Computed values

With RPBE, we obtain for a (100) slab of rock-salt scandium arsenide (Fm-3m) a RPBE adsorption energy of N of 1.35 eV.
With RPBE, we obtain for ThRu<sub>4</sub>Ge<sub>2</sub> (P4<sub>2</sub>/mnm) a RPBE adsorption energy of N of -1.16 eV.
With RPBE, we obtain for the (0001) surface of Sc3Ni13B2 (P6/mmm) a RPBE adsorption energy of N of -0.27 eV.
With RPBE, we obtain for the (120) surface of WMoCo2B2 (Pmn21) a RPBE adsorption energy of N of -1.03 eV.
With RPBE, we obtain for a (100) slab of Sc<sub>32</sub>RuBi<sub>15</sub>Sb<sub>16</sub> (Pm-3m) a RPBE adsorption energy of N of -1.92 eV.
Calculations on Ti<sub>3</sub>GeSi<sub>5</sub> (C2) with RPBE yield a RPBE adsorption energy of N of -1.20 eV.
Calculations on the (10-10) surface of Ti2WMoC4 (P63mc) with RPBE yield a RPBE adsorption energy of N of -0.71 eV.
With RPBE, we obtain for a (001) slab of YSn<sub>3</sub> (Amm2) a RPBE adsorption energy of N of -0.04 eV.
With RPBE, we obtain for the (010) surface of Zr3P2S2 (Cmmm) a RPBE adsorption energy of N of 0.52 eV.
Calculations on a (001) slab of NaY<sub>4</sub>GaS<sub>4</sub> (I4/m) with RPBE (remark: relaxed again to a volume 8% larger than its try's) yield a RPBE adsorption energy of N of -0.84 eV.
With RPBE, we obtain for a (131) slab of Zr<sub>6</sub>C<sub>5</sub>N (C2/m) a RPBE adsorption energy of N of -0.27 eV.
With RPBE, we obtain for the (11-20) surface of Hf2Ru5Ga2 (P-3m1) a RPBE adsorption energy of N of -1.31 eV.
With RPBE, we obtain for a (100) slab of Ca<sub>3</sub>InO (Pm-3m) a RPBE adsorption energy of N of -0.78 eV.
With RPBE, we obtain for a (100) slab of WRu<sub>2</sub>Os (Ama2) (slab: large) a RPBE adsorption energy of N of -1.20 eV, a RPBE adsorption energy of O of -0.80 eV and a RPBE adsorption energy difference E<sub>ads</sub>(N) − E<sub>ads</sub>(O) of -0.40 eV.
Calculations on the (111) surface of YbIr3B (Pm-3m) with RPBE yield a RPBE adsorption energy of N of -0.74 eV.
With RPBE, we obtain for a (110) slab of ScRu<sub>2</sub>Sn (Fm-3m) a RPBE adsorption energy of N of -1.33 eV.
With RPBE, we obtain for a (011) slab of La<sub>2</sub>OsPtAl<sub>2</sub> (Pmc2<sub>1</sub>) a RPBE adsorption energy of N of -0.96 eV.
Calculations on a (111) slab of La<sub>2</sub>SnBi (Cmcm) with RPBE yield a RPBE adsorption energy of N of -1.08 eV.
With RPBE, we obtain for a (100) slab of ZnMnO<sub>2</sub> (Pna2<sub>1</sub>) a RPBE adsorption energy of N of 1.11 eV.
Calculations on the (0001) surface of La4N2F (P-3m1) with RPBE (remark: relaxed again to a volume 9% larger than its try's) yield a RPBE adsorption energy of N of -1.29 eV.
Calculations on a (10-14) slab of Mn<sub>2</sub>Fe<sub>7</sub>Si<sub>3</sub> (P3m1) with RPBE yield a RPBE adsorption energy of N of -1.11 eV.
Calculations on the (11-20) surface of GaAl3Ge2SbAs3 (R3m) with RPBE yield a RPBE adsorption energy of N of 0.81 eV.
With RPBE, we obtain for the (010) surface of BaCaZn (Cmcm) a RPBE adsorption energy of N of -0.84 eV.
Calculations on a (11-20) slab of Be<sub>2</sub>Al<sub>3</sub>As<sub>3</sub>Te<sub>2</sub> (R3m) with RPBE yield a RPBE adsorption energy of N of 0.81 eV.